aluminum niobate (P2/c, #13) was studied in HISS, where its Debye temperature derived from elastic moduli equals 707.0 K.